Simulation summary

HI* dissociation into H* and I* on (CH3)3CN-covered Mo(110) ((CH3)3CN coverage 2.9 nm⁻²), simulation cell of 1.75 nm² in the surface plane by rev-vdW-DF2 (remark: this method missed its lab check on clean surfaces' barriers; any barrier to entering the layer is left out; the saddle is mainly another motion than the bond's breaking) -> saddle-point energy with respect to the gaseous reactant -0.55 eV
bond-breaking attack by aqueous HF, with H3O⁺ present, on the Hf–O bond of the Hf-silicate model cluster Hf(OSiH3)2(OH)–OSiH3, 3 more waters included explicitly, 1 mol dm⁻³ etchant with its components already associated, metal first takes up the new ligand by ωB97M-V/C-PCM//B3LYP-D4 (remark: this method missed its lab check; the change with temperature is unreliable; the metal has fewer neighbors than in many solids, so may react far more easily than its film; the metal may hold too few waters; ωB97M-V's barriers on metals are below measured ones; forms with a further bridge, which can be much lower, were left out) -> per-bond log10 TST rate (rate in s⁻¹) for 1 M preassociated etchant at T = 80 °C 8.2
interstitial O at the Si-terminated CoSi2(111) ∥ N-terminated WC-prototype TaN(0001) coincidence interface, one solute atom per 0.86 nm², with TaN strained -2.2% and -2.2% to fit a 7:12 surface-cell match at 10.9° rotation by DFT (r2SCAN) (remark: this method missed its lab check; an idealized interface, with no sites tried inside the TaN; a lower structure may exist; the clean interface may be only metastable; the fracture surfaces are metastable; a lower, rearranged form isn't counted; the conductor would break within itself first) -> Rice-Wang change in work of separation per solute atom, solute on the CoSi2 fracture surface (negative if embrittling) 0.34 eV, change in interfacial work of separation ΔW_sep per area, solute on the CoSi2 side after fracture 0.06 J/m²
reaction TiF4(g) + N2H4(g) → TiN(s) + 1/2 N2(g) + 4 HF(g) by RPBE//rev-vdW-DF2 (remark: this method missed its lab check, putting depositions too far uphill) -> electronic contribution to the reaction energy 2.25 eV, reaction Gibbs energy at 200 °C with all gaseous species at partial pressures of 1 bar 0.56 eV, reaction Gibbs energy at 300 °C with all gaseous species at partial pressures of 1 bar 0.25 eV, reaction Gibbs energy at 400 °C with all gaseous species at partial pressures of 1 bar -0.06 eV
reaction Rh(EtCp)(chd)* → Rh(chd)* + (EtCp)* on Rh(211) precovered with 1.1 (EtCp) per nm², 1.78 nm² cell, chd: 1,3-cyclohexadiene by optB88-vdW//rev-vdW-DF2 (remark: the same calculation in rev-vdW-DF2 missed its lab check on clean surfaces' barriers; DFT didn't follow the whole path; the clean surface's value is doubtful) -> E_TS(covered) − E_TS(clean), both relative to the gas phase 0.34 eV
hydroxylated monoclinic ZrO2(001) (bridging OH density 7.5 nm⁻²), gain peak (mostly the symmetric C-H stretch of CH3 bonded to Si) in the infrared difference spectrum (after less before, reacting groups only, field normal to the surface, 20 cm-1 line width) of the step O-H* + SiMe3(NMe2) → O-SiMe3* + HNMe2, lateral cell size 1.1 nm² by r²SCAN+rVV10 (remark: such values missed their lab check in r2SCAN+rVV10; the product may have lower forms) -> wave number (harmonic) 3006 cm-1
originally adsorbate-free Si(111) in the (2×2) adatom/rest-atom reconstruction, with 2.6 Br nm⁻² added by adsorption, lateral cell area of 1.53 nm² by r²SCAN+rVV10 (remark: from a provisional projection) -> mean Br-Si ICOHP for added bromine bonded to 1 Si -6.08 eV, ICOBI bond index of the Br–Si bonds, averaged over added Br with Si coordination number 1 0.89
c-boron monophosphide, F dopant on a P site, -1 charge state, spin 1/2, F relaxed off-center by DFT (r2SCAN) -> d(F–B) for the nearest B atom among the neighbours of F and of its original site 1.41 angstrom, F–B stretching force constant for the nearest B among the neighbors of F and of its initial site 19.8 eV/Å², F–B distance for the 2nd to 4th nearest B atoms among the neighbors of F and of its initial site 2.51 angstrom, k_stretch(F–B) for the 2nd–4th closest B to F among those adjacent to it or to its initial site 1.1 eV/Å²
gas-phase oxidative addition Ir(EtCp) + SiHCl3 → IrH(SiCl3)(EtCp) by ωB97X-D3(BJ) -> q_Hirshfeld(Ir) in the first reactant 0.04 e, Si–H interatomic distance for the bond undergoing reaction in the second reactant 1.47 angstrom, Si–H Mayer bond order in the second reactant (reacting bond) 0.94, q(Si) (Hirshfeld, second reactant) 0.35 e
W(110) with one threefold-site O atom per two top-layer W atoms (2×1 periodicity), Hf atom (in C6H18HfN3; bonded to 3 N, and to 2 O of the surface) of the adsorbed product of the step Hf(NMe2)4 → Hf(NMe2)3* + NMe2*, adsorbed at a surface density of 0.88 × 10¹⁴ per cm² by r²SCAN ΔSCF on r²SCAN+rVV10 geometries (remark: its lab check passed, but had no case like this; its calibration, in a metal, may not carry over; the product may have lower forms; less sure for a transition metal in a compound) -> E_B(Hf 4f7/2) (E_F = 0, calibrated to one experimental line) 15.62 eV
zinc-blende GaP in F-43m, Si on Ga's site next to Te on P's site, charge +1, spin 1/2, about C3v symmetry by PBEsol on HSE06 geometries (remark: this charge is never the stable one) -> total spin-up minus spin-down population of the Ga atoms 0.33 electrons, total spin-up minus spin-down population of the P atoms 0.31 electrons, total spin-up minus spin-down population of the Si atoms 0.34 electrons, total spin-up minus spin-down population of the Te atoms 0.03 electrons
SiH3CH3* → SiH2CH3* + H* on CoSi(100) (Co/Si-terminated) with 2.6 nm⁻² of preadsorbed acetylacetonate, 1.56 nm² cell, acac: acetylacetonate by RPBE//rev-vdW-DF2 (remark: any barrier to entering the layer is left out; the top lies below the separated reactants or products) -> saddle-point energy with respect to the gaseous reactant 0.37 eV
amorphous In-Ga-Zn oxide (In:Ga:Zn = 2:3:1), O atom (of a hydroxyl; neighbours Ga at 1.88 Å (which has 4 O), In at 2.22 Å (5 O); H at 0.978 Å; 0.98 Å from the defect) at interstitial H (charge +1; as a hydroxyl; nearest metals Ga at 2.3 Å, Zn at 2.5 Å, In at 2.6 Å, Ga at 3.0 Å and In at 3.2 Å) by r²SCAN with half a core hole (remark: such values missed their lab check; a learned potential made the glass) -> defect-induced shift of the same atom's O K-edge onset 2.01 eV, ΔE_centroid (O K-edge XAS, relative to the same atom without the defect) 0.95 eV
amorphous multicomponent oxide with In, Ga and Zn cations in a mole ratio of 3:2:1, Ga atom (bonded to 4 O at 1.79 to 1.93 Å), quenched, defect-free, sample ID 4 by HSE06 on r²SCAN geometries (remark: such values missed their lab check; a learned potential made the glass) -> quadrupole interaction constant C_Q of the ⁷¹Ga nucleus 23.1 MHz
monoclinic HfO2(010) between TiN(001) electrodes with 7.5 more O per nm², Ti atom (bonded to 5 N at 2.08 to 2.17 Å and 1 O at 2.09 Å; bonded to the added O; 4.4 Å into the electrode from the electrode's other outer plane) at interstitial O (2.4 Å into the electrode from the electrode's outer plane) in a stack by r²SCAN ΔSCF (remark: atoms' shifts narrowly missed their lab check; one small model of the interface; includes a wider rearrangement of the stack) -> Ti 2p3/2 core-electron binding energy (CEBE) from the Fermi level, with one-line calibration to experiment 455.13 eV, E_B(Ti 2p) − mean E_B(Ti 2p, defect-free electrode interior) -0.01 eV
dinickel silicide in Pnma, orthorhombic, Co2Si-type, b < a < c, (101)[010] shear, all other stress components relaxed by DFT (r2SCAN) -> interatomic distance of the most elongated Ni-Si neighbor pair at 17.5% applied shear strain 3.046 angstrom, interatomic distance of the most elongated Ni-Si neighbor pair at 19.2% applied shear strain 3.112 angstrom, interatomic distance of the most elongated Ni-Si neighbor pair at 21% applied shear strain 3.176 angstrom